Computed values

| Compound | System | Functional | Remark | Result |
|---|---|---|---|---|
| amorphous In-Ga-Zn oxide (In:Ga:Zn = 1:1:2) | In atom (bonded to 5 O and 1 H; to 5 O without the defect; 2.06 Å from the defect) at an O vacancy holding one H (charge -1; as H on metal; the missing O was bonded to 1 In, 1 Ga and 2 Zn; nearest metals Zn at 2.0 Å, Ga at 2.0 Å, In at 2.1 Å, Zn at 2.3 Å and Zn at 3.4 Å) | r²SCAN | such values missed their lab check, which had only other elements; a learned potential made the glass; it may ionize in a larger cell; metals trap two of the electrons, and in HSE06 such forms are almost never as stable as charge +1 | ¹¹⁵In NQCC (C_Q) -210 MHz; electric field gradient asymmetry parameter 0.80 |
| amorphous phase of InGaZnO4 (270 K/ps quench) | In atom (bonded to 5 O; 3.44 Å from the defect) at interstitial H (charge +1; as a hydroxyl; nearest metals Ga at 2.5 Å, Zn at 2.5 Å, Ga at 2.7 Å, Ga at 3.4 Å and In at 3.4 Å) | HSE06 on r²SCAN geometries | such values missed their lab check, which had only other elements; a learned potential made the glass | ¹¹⁵In NQCC (C_Q) 198 MHz |
| amorphous phase of In-Ga-Zn-O with 10:1:1 cation stoichiometry | In atom (bonded to 5 O; 3.78 Å from the defect) at an O vacancy (charge 0; the missing O was bonded to 3 In; nearest metals In at 1.9 Å, In at 2.0 Å, In at 2.3 Å, In at 3.5 Å and In at 3.8 Å) | LAK on r²SCAN geometries | such values missed their lab check, which had only other elements; a learned potential made the glass; it may ionize in a larger cell | ¹¹⁵In NQCC (C_Q) 223 MHz |
| amorphous ternary oxide containing indium and zinc in a mole ratio of 1 to 2 | In atom (bonded to 4 O and 1 H; to 5 O without the defect; 1.95 Å from the defect) at an O vacancy holding one H (charge +1; as H on metal; the missing O was bonded to 2 In and 2 Zn; nearest metals Zn at 1.9 Å, In at 2.1 Å, In at 2.3 Å, Zn at 2.9 Å and Zn at 3.5 Å) | r²SCAN | such values missed their lab check, which had only other elements; a learned potential made the glass | ¹¹⁵In NQCC (C_Q) 266 MHz; electric field gradient asymmetry parameter 0.40 |
| amorphous phase of In-Ga-Zn-O with 4:2:3 cation stoichiometry | In atom (bonded to 5 O; to 6 O without the defect; 2.44 Å from the defect) at an O vacancy (charge +2; the missing O was bonded to 2 In and 1 Zn; nearest metals Zn at 2.0 Å, In at 2.4 Å, In at 2.6 Å, In at 3.1 Å and Zn at 3.1 Å) | LAK on r²SCAN geometries | such values missed their lab check, which had only other elements; a learned potential made the glass | ¹¹⁵In NQCC (C_Q) -117 MHz |
| amorphous In-Ga-Zn oxide (In:Ga:Zn = 3:1:2) | In atom (bonded to 6 O; 2.75 Å from the defect) at interstitial H (charge +1; as a hydroxyl; nearest metals In at 2.4 Å, In at 2.6 Å, In at 2.8 Å, In at 2.9 Å and In at 3.4 Å) | r²SCAN | such values missed their lab check, which had only other elements; a learned potential made the glass | ¹¹⁵In NQCC (C_Q) -291 MHz; electric field gradient asymmetry parameter 0.34 |
| amorphous In-Ga-Zn oxide (In:Ga:Zn = 1:2:1) | In atom (bonded to 5 O; 2.65 Å from the defect) at interstitial H (charge -1; as a hydroxyl; nearest metals Zn at 2.3 Å, Zn at 2.4 Å, Ga at 2.5 Å, In at 2.7 Å and In at 3.0 Å) | r²SCAN | such values missed their lab check, which had only other elements; a learned potential made the glass; metals trap two of the electrons, and in HSE06 such forms are almost never as stable as charge +1; the sign means little, as η is near 1 | ¹¹⁵In NQCC (C_Q) 115 MHz; electric field gradient asymmetry parameter 0.99 |
| amorphous ternary oxide containing indium and gallium in a mole ratio of 3 to 1 | In atom (bonded to 6 O; 3.92 Å from the defect) at interstitial H (charge +1; as a hydroxyl; nearest metals In at 2.6 Å, In at 2.7 Å, In at 2.8 Å, Ga at 2.9 Å and In at 3.5 Å) | HSE06 on r²SCAN geometries | such values missed their lab check, which had only other elements; a learned potential made the glass; the sign means little, as η is near 1 | ¹¹⁵In NQCC (C_Q) 174 MHz |